Simulation summary

r2SCAN molecular dynamics gives a recoiling Al atom in aluminum fluoride (α-AlF3, PKA with 6 F neighbours, 176-atom cell, T = 0 K, launched ~3° off [0001], 52° off the nearest bond, impact parameter 1.4 Å with the F atom 1.1 Å ahead, one run, PKA energy 9.09 eV) a t(E_pot,max) of 80.5 fs, a PKA displacement magnitude Δr at maximum E_pot of 1.69 angstrom, a closest approach between any two aluminum atoms in the cell of 2.86 angstrom, a d_min(Al–F) reached in the cell of 1.53 angstrom and a closest approach between any two fluorine atoms in the cell of 2.23 angstrom.
r2SCAN molecular dynamics gives a recoiling O atom in IGZO (layered, Ga/Zn-ordered structure, axes b < a < c, bonded to 2 Ga and 2 Zn, 182-atom cell at 0 K, kicked about 3° off [010], 33° from pointing at a bonded neighbour, on a line that passes 0.2 Å from the O atom 3.3 Å ahead, one trajectory after a recoil of 17.2 eV) (remark: may be off, as a trajectory didn't conserve energy well) a t(E_pot,max) of 115.0 fs, a PKA displacement magnitude Δr at maximum E_pot of 3.16 angstrom, a closest approach between any two gallium atoms in the cell of 2.90 angstrom, a d_min(Ga–In) reached in the cell of 3.26 angstrom, a d_min(Ga–O) reached in the cell of 1.69 angstrom and a d_min(Ga–Zn) reached in the cell of 2.42 angstrom.
r2SCAN molecular dynamics gives a recoiling Ga atom in cubic gallium antimonide (F-43m, no. 216) (144-atom simulation box at 0 K, one trajectory at recoil energy 8.29 eV, 4 bonded Sb neighbours, knock-on direction tilted approx. 3° from [110] and 38° from the direction towards one of them, Ga atom 4.3 Å forward along the recoil axis and 0.2 Å off it) a t(E_pot,max) of 218.8 fs, a PKA displacement magnitude Δr at maximum E_pot of 4.16 angstrom, a closest approach between any two gallium atoms in the cell of 2.58 angstrom, a d_min(Ga–Sb) reached in the cell of 2.08 angstrom and a closest approach between any two antimony atoms in the cell of 3.06 angstrom.
r2SCAN molecular dynamics gives a recoiling Ga atom in GaP (F-43m) (bonded to 4 P, 144-atom cell at 0 K, kicked along [-1 0.15 0.55], 46° from pointing at a bonded neighbour, on a line that passes 1.1 Å from the P atom 4.4 Å ahead, one trajectory after a recoil of 27.1 eV) a t(E_pot,max) of 95.6 fs, a PKA displacement magnitude Δr at maximum E_pot of 4.19 angstrom, a closest approach between any two gallium atoms in the cell of 1.92 angstrom, a d_min(Ga–P) reached in the cell of 1.75 angstrom and a closest approach between any two phosphorus atoms in the cell of 1.98 angstrom.